Simulation summary

| crystal | space group | method | result | lab value |
|---|---|---|---|---|
| KSc4O6 | P21/m | r2SCAN | density 3.36 g/cm³; energy above competing phases 141 meV/atom; cohesive energy 6.46 eV/atom; states at Fermi level 0.40 per eV per atom | - |
| Sc₄Ge₇Cl | Cmcm | r2SCAN+rVV10 | density 5.45 g/cm³; energy above competing phases 36 meV/atom; cohesive energy 4.69 eV/atom; states at Fermi level 0.33 per eV per atom | - |
| Cs₆Ag₃Ta₂AsTe₄S₈ | Fddd | r2SCAN+rVV10 | density 4.72 g/cm³; energy above competing phases 39 meV/atom; cohesive energy 3.87 eV/atom | - |
| Hf2NiSb2 | I-42d | r2SCAN+rVV10 | density 10.54 g/cm³; energy above competing phases 118 meV/atom; cohesive energy 5.31 eV/atom; states at Fermi level 0.42 per eV per atom | - |
| La2SnSb2Te3 | P4/nmm | r2SCAN+rVV10 | density 6.82 g/cm³; cohesive energy 4.32 eV/atom; states at Fermi level 0.275 per eV per atom | - |
| Sr3Sn2Se5 | P1 | r2SCAN+rVV10 | density 5.01 g/cm³; energy above competing phases 23 meV/atom; cohesive energy 4.23 eV/atom | - |
| Mg₃Co₂Mn₂O₈ | C2/m | r2SCAN+U | density 4.67 g/cm³; energy above competing phases 38 meV/atom | - |
| Hf7Nb2N9 | Fm-3m | r2SCAN | density 12.60 g/cm³; cohesive energy 7.31 eV/atom; states at Fermi level 0.311 per eV per atom | - |
| Al₂CS | Pmc2₁ | r2SCAN | density 2.67 g/cm³; energy above competing phases 15 meV/atom; cohesive energy 5.14 eV/atom | - |
| Cu₃Cd₂Zn₂GaAl₂Te₈Se₂ | C2 | r2SCAN | density 5.51 g/cm³; energy above competing phases 32 meV/atom; cohesive energy 3.00 eV/atom | - |
| KBe₆I₁₃ | R-3 | r2SCAN+rVV10 | density 4.45 g/cm³; energy above competing phases 84 meV/atom; cohesive energy 2.83 eV/atom | - |
| La₂₃Pt₇Cd₄ | P6₃mc | r2SCAN | density 7.85 g/cm³; energy above competing phases -4 meV/atom; cohesive energy 4.64 eV/atom; states at Fermi level 0.92 per eV per atom | - |
| Ni₉Pt | I4/mmm | r2SCAN | density 10.38 g/cm³; energy above competing phases 178 meV/atom; cohesive energy 4.61 eV/atom; states at Fermi level 1.40 per eV per atom | - |
| Rh2NbAl | I4/mmm | revTPSS | density 9.24 g/cm³; states at Fermi level 0.47 per eV per atom | - |
| NiVO₄ | C2/c | r2SCAN+U | density 4.30 g/cm³; energy above competing phases 122 meV/atom | - |
| SiTe2 | I41/acd | r2SCAN+rVV10 | density 4.61 g/cm³; cohesive energy 3.34 eV/atom | SiTe2 (CdI2 type, P-3m1): density 4.39 g/cm³ (pycnometry) |
| Zr3SnB5 | P-3m1 | r2SCAN | density 6.65 g/cm³; cohesive energy 6.61 eV/atom; states at Fermi level 0.14 per eV per atom | - |
| RbY₂CuS₄ | Cmcm | r2SCAN | density 4.04 g/cm³; energy above competing phases -24 meV/atom; cohesive energy 5.00 eV/atom | - |
| GaAl2Te3 | Cmc21 | r2SCAN+D4 | density 4.42 g/cm³; energy above competing phases 2 meV/atom | - |
| CsSc₅Hf₂Se₆S₆ | C2/m | r2SCAN+rVV10 | density 4.27 g/cm³; energy above competing phases 15 meV/atom; cohesive energy 5.45 eV/atom | - |
| K₂Sr₁₄Ge₃Te₉ | P2 | r2SCAN+rVV10 | density 4.61 g/cm³; energy above competing phases 45 meV/atom; cohesive energy 3.75 eV/atom | - |
| MnSc₂Hf₂N₅ | C2/m | r2SCAN | density 8.34 g/cm³; energy above competing phases 13 meV/atom; cohesive energy 6.62 eV/atom; states at Fermi level 0.17 per eV per atom | - |
| MoGe₂ | Fddd | r2SCAN | density 8.88 g/cm³; cohesive energy 4.54 eV/atom; states at Fermi level 0.169 per eV per atom | MoGe2 (β, MoSi2 type, I4/mmm): density 8.91 g/cm³ (calculated from X-ray cell) |
| AsO₂ | Pna2₁ | r2SCAN+rVV10 | density 5.67 g/cm³; energy above competing phases 69 meV/atom; cohesive energy 4.13 eV/atom | - |